Calculations on substitutional Hf at the Co site 3.8 Å below the Co/Si-terminated CoSi2(110) surface (Hf does not stay on-site when relaxed) with rev-vdW-DF2 yield a height of Hf above the clean surface's top atoms of -2.87 Å, a displacement of Hf from the lattice site of 0.92 Å, a distance from Hf to the nearest Si of 2.59 Å, a Bader charge of Hf of 1.23 e and a largest displacement of a host atom of 1.02 Å.
With HSE06 on r2SCAN geometries, we obtain for a Ga atom (bonded to 4 O; to 5 O without the defect; 2.72 Å from the defect) at interstitial H (charge -1; as a hydroxyl; nearest metals Ga at 2.3 Å, Zn at 2.5 Å, Ga at 2.7 Å, Zn at 2.8 Å and Ga at 2.9 Å) in amorphous gallium zinc oxide with an atomic Ga:Zn ratio of 2:1 (remark: such values missed their lab check; a learned potential made the glass; metals trap two of the electrons) a quadrupole coupling C_Q of ⁷¹Ga of -14.4 MHz.
With rev-vdW-DF2, we obtain for an ordered monolayer of the phosphonic acid C6H2F5O3P (R-PO(OH)2 → RPO3H* + H*, R = pentafluorophenyl, H* on a surface anion) on bare wurtzite ZnO(10-10) (remark: not checked against measurements; a small difference, which magnifies errors; at one density or more, protons moved, so the layer isn't quite the equation's product) a reaction energy per added molecule (on going from 2.39 to 2.98 per nm², negative if favourable) of -3.5 eV and a reaction energy per added molecule (on going from 2.98 to 3.98 per nm², negative if favourable) of -2.1 eV.
With r2SCAN ΔSCF on r2SCAN+rVV10 geometries, we obtain for a C atom (in C8H21N2Sn; bonded to 3 H and C; one of 3 alike) of the adsorbed product of the step O-H* + Sn(tBu)(NMe2)3 → O-Sn(tBu)(NMe2)2* + HNMe2 on α-cristobalite SiO2(101) slab with single (Q3) silanols at a coverage of 4.9 nm⁻² (surface coverage 0.61 nm⁻²) (remark: its lab check passed, but had no case like this; the product may have lower forms) a core-level C 1s binding energy (from the vacuum level of the adsorbate-free surface, calibrated to one measured line) of 290.56 eV.
Calculations on a free-standing (001) film of 6 cation layers cut from monoclinic (P21/c) HfO2 (2×1 cell, bare, doped with 1 Nb for Hf and 1 N for O per 53 Å² cell, dopants in the second cation layer) with r2SCAN+rVV10 (remark: not checked against measurements) yield a mean change on doping in the bond vectors of cation layer 1 (counted from the face near the dopants) of 0.05 Å, a mean change on doping in the bond vectors of cation layer 2 (counted from the face near the dopants) of 0.09 Å, a mean change on doping in the bond vectors of cation layer 3 (counted from the face near the dopants) of 0.04 Å, a mean change on doping in the bond vectors of cation layer 4 (counted from the face near the dopants) of 0.01 Å, a mean change on doping in the bond vectors of cation layer 5 (counted from the face near the dopants) of 0.01 Å and a mean change on doping in the bond vectors of cation layer 6 (counted from the face near the dopants) of 0.00 Å.
With PBEsol + defect scattering theory, we obtain for Cl at a vacancy of Si near Si on Pd's site in PdSi [Pnma] (remark: not checked against measurements; less reliable, as a host atom has left its site) a residual resistivity in the dilute limit (averaged over directions) of 47.1 μΩ cm per at.%.
With hybrid DFT (HSE06), we obtain for an O vacancy near the interface of orthorhombic HfO2(100) on amorphous Al2O3 (0.1 Å into the orthorhombic HfO2 from interface 2, at a site bonded to 1 Al + 2 Hf) (remark: one site in one model; a metastable level; this method missed its lab check; includes rebonding) a vertical level above valence band of orthorhombic HfO2 (charge +1 to 0) of 5.60 eV, a relaxation energy after the vertical transition (charge +1 to 0) of 1.71 eV, a vertical level above valence band of orthorhombic HfO2 (charge 0 to +1) of 2.26 eV, a relaxation energy after the vertical transition (charge 0 to +1) of 1.63 eV and a mass-weighted displacement ΔQ between the charge states (+1/0) of 7.9 amu^½ Å.
Calculations on an N dangling bond (backed by two Si) with added H near the interface of Si3N4 on the polar faces of Al0.25Ga0.75N (3.3 Å into the amorphous Si3N4 from interface 1, the metal face, (0001), of Al0.25Ga0.75N against Si3N4) with hybrid DFT (HSE06) (remark: one site in one model; the defect moves or rebonds away from this site; a lower structure may be missing; not checked against measurements) yield a passivation reaction energy (negative if exothermic) exchanging atoms with H2 molecules (Fermi level at mid-gap of Al0.25Ga0.75N) of -1.57 eV.
With rev-vdW-DF2, we obtain for RuF5* dissociation to RuF4* + F* on F/Ru(0001) with an initial coverage of 11.8 F atoms/nm² (1.02 nm² surface supercell) (remark: this method missed its lab check on clean surfaces' barriers; the barrier may be too high, as the path starts above the reactants' lowest state) an energy of the transition state relative to the gas-phase reactant of 0.67 eV and an energy of the transition state less that on the clean surface, both relative to the gas of 4.81 eV.
Calculations on a substitutional Cu impurity at the Y site (Cu_Y) in C-type Y2O3 (Y sublattice position coordinated by 6 O atoms, mean separation 2.28 Å, total spin magnetization 1 μB (charge state +1), 2 μB (charge state 0), metastable state of the 0 defect) with DD-r2SCAN (remark: such values missed their lab check) yield a relaxation energy (charge +1, from the geometry of charge 0) of 1.10 eV, a Huang Rhys factor (charge +1, from the geometry of charge 0) of 24, an effective phonon energy (charge +1, along the +1/0 configuration coordinate) of 41 meV, a relaxation energy (charge 0, from the geometry of charge +1) of 1.41 eV, a Huang Rhys factor (charge 0, from the geometry of charge +1) of 31 and an effective phonon energy (charge 0, along the +1/0 configuration coordinate) of 41 meV.
Calculations on a free-standing 0.57 nm diameter [100] nanowire of OsSi [Pm-3m] (6 atoms per repeat, as Os3Si3) with PBEsol on rescaled r2SCAN geometries (remark: this method missed its lab check on elements' work functions) yield a work function of 4.52 eV.
Calculations on a Ga atom (in C4H10Ga; bonded to 2 C, and to 2 O of the surface) of reacted GaEt3 (split into C4H10Ga (on O) and C2H5 (on Ga)) on bare β-Ga2O3(010) (coverage 0.73 per nm²) with r2SCAN on r2SCAN+rVV10 geometries (remark: the surface is metastable, as it has a lower form; other products may be lower) yield a Bader charge of Ga (ground state) of 1.47 e, a Bader charge of Ga (with the core hole, counting its charge) of 1.77 e and an adsorbate's gain of Bader electrons with the core hole (which overstates the charge transfer) of 0.26.